Within DFT (r2SCAN), PbHg4Te5 [Imm2] is found to have a hole eff. mass (directional harmonic avg.) of 1.417 m_e. TiNi2 [Fd-3m] was studied in hybrid DFT (HSE06), where its electronic DOS in a window of about ±0.2 eV centered on the Fermi energy equals 0.538 states/eV per atom, its GH equals 77.55 GPa, its E_Hill equals 206.3 GPa, its single-crystal elastic constant C11 equals 318.6 GPa, its single-crystal elastic constant C12 equals 144.0 GPa and its single-crystal elastic constant C44 equals 71.65 GPa. Ni5Ge [C2/m] was studied in hybrid DFT (HSE06), where its net spin moment equals 0.55 Bohr magnetons per atom. RhNiCuSn [F-43m] was studied in DFT (r2SCAN), where its ΔEf equals -0.20 eV/atom. Within hybrid DFT (HSE06), Rb2H2SSe [Pm] is found to have a computed direct band gap of 3.934 eV. HfNi3 [Pm-3m] (on the lattice of HfIr3) was studied in DFT-PBEsol, where its net spin moment equals 0.00 Bohr magnetons per atom. AuAlTe2 [I-42d] was studied in AM05, where its V/N equals 29.7 Å^3/atom. Within MACE-MPA-0 (machine-learned potential), CdSnTeO6 [P312] (remark: without LO-TO splitting) is found to have a maximum zone-center phonon frequency (no LO-TO splitting) of 641 cm-1. Co2FeAl [Fm-3m] (-0.75% uniaxial strain along [111]) was studied in SevenNet-0 (machine-learned potential), where its softest optical mode frequency at q = 0 (negative if unstable) equals 177.6 cm-1. In2BiSbS6 [Pmn21] (+0.75% biaxial strain in the (100) plane) was studied in GW (G₀W₀@HSE06), where its computed bandgap equals 2.58 eV. Within DFT (LDA), Al2AsSb [P3m1] (-2.4% biaxial strain in the (10-10) plane) (remark: doubtful: the gap is so narrow that the bands may be crossed or inverted) is found to have a computed direct band gap of 0.070 eV. Within PET-OMat-S (machine-learned potential), K2InTlI6 [R3] is found to have a single-crystal elastic constant C44 of 5.20 GPa, a Poisson's ratio (Voigt–Reuss–Hill average) of 0.334, a polycrystalline P-wave velocity of 1.988 km/s, a vt (polycrystal) of 0.994 km/s and a Debye temperature derived from elastic moduli of 91.72 K.